{"formula": "tetragonal CoMo6Pt", "sg": "P4/mmm", "xc": "HISS", "electronic DOS in a window of about ±0.4 eV centered on the Fermi energy [states/eV per atom]": 0.632}
{"formula": "tetragonal HfMnPd6", "sg": "P4/mmm", "case": "neutral vacant Mn site, 32-atom cell", "xc": "PBEsol", "electronic DOS in a window of about ±0.4 eV centered on the Fermi energy [states/eV per atom]": 0.788, "spin polarization near the Fermi level [%]": 8.51, "net magnetic moment of the simulation cell (spin only) [Bohr magnetons]": 12.25, "max. atomic spin moment ms [Bohr magnetons]": 3.984}
{"formula": "hexagonal ordered YTe0.5Se0.5", "sg": "P63/mmc", "case": "neutral Y interstitial, 32-atom cell", "xc": "HISS", "electronic DOS in a window of about ±0.4 eV centered on the Fermi energy [states/eV per atom]": 0.440}
{"formula": "tetragonal AgAu3In5(100)", "sg": "I-4m2", "case": "9.2 Å film", "xc": "vdW-DF3-opt2", "remark": "doubtful: it includes the strain energy of another functional's geometry", "specific surface energy [J m⁻²]": 0.7}
{"formula": "orthorhombic AlAs2In4Sb3", "sg": "Imm2", "xc": "EV93", "remark": "doubtful: the gap is so narrow that the bands may be inverted", "electron effective mass m* [m0]": 0.03}
{"formula": "tetragonal HfMoN", "sg": "P4/nmm", "xc": "r²SCAN+D3(BJ)-ATM", "electronic DOS in a window of about ±0.4 eV centered on the Fermi energy [states/eV per atom]": 0.384}
{"formula": "GeSi11", "sg": "R3", "case": "neutral Si-on-Ge antisite, 48-atom cell, Si-rich", "xc": "HSE06", "remark": "doubtful: it includes the strain energy of another functional's geometry", "E_f [eV]": 0.2}
{"formula": "orthorhombic AuCa6Zn5", "sg": "Cmmm", "xc": "PET-OMat-S (machine-learned potential)", "VRH shear modulus G [GPa]": 19.90, "VRH Young's modulus [GPa]": 49.82, "Hill-averaged Poisson ratio": 0.252, "longitudinal wave velocity of the polycrystalline aggregate [km s⁻¹]": 3.756, "vt (polycrystal) [km s⁻¹]": 2.163, "elastic Debye temperature θD [K]": 245.0}
{"formula": "cubic Pd7Rh", "sg": "Fm-3m", "xc": "PBEsol+DMFT", "maximum dynamically screened moment of a d shell in the paramagnetic state [Bohr magnetons]": 0.334, "highest instantaneous on-site magnetic moment of the d electrons [Bohr magnetons]": 1.316}
{"formula": "Al", "sg": "I4/mmm", "xc": "r2SCAN", "cell parameter a [Å]": 2.811, "c lattice constant [Å]": 4.028}
{"formula": "rhombohedral Pd2SbSn4(10-11)", "sg": "R-3m", "case": "7.7 Å film", "xc": "r²SCAN+SOC", "work function [eV]": 4.3}
{"formula": "tetragonal LaY14Zr", "sg": "P4/mmm", "case": "neutral Zr interstitial, 32-atom cell, from the pure elements", "xc": "HSE06", "remark": "doubtful: it includes the strain energy of another functional's geometry", "E_f [eV]": 1.8}
{"formula": "orthorhombic Cd2HgTe4Zn", "sg": "Amm2", "case": "Cu-for-Zn substitution, 1 in 4", "xc": "rMS-RPBEl", "remark": "doubtful: it includes the strain energy of another functional's geometry", "substitution energy [eV]": 1.1}
{"formula": "CaRbSb", "case": "thin (100)-oriented layer, about 11 Å thick, with Mg for the outermost Ca", "xc": "HSE06", "calculated min. direct gap [eV]": 1.576}
{"formula": "trigonal CHf6N2", "sg": "P-31m", "xc": "PET-OMAD-S (machine-learned potential)", "remark": "without LO-TO splitting", "highest optical phonon frequency at Γ [1/cm]": 614}
{"formula": "triclinic ordered PbS0.5Te0.5", "sg": "P-1", "case": "neutral vacant Pb site (next to 3 S and 3 Te), 32-atom cell, from the pure elements", "xc": "r2SCAN", "remark": "doubtful", "E_f [eV]": 2.1}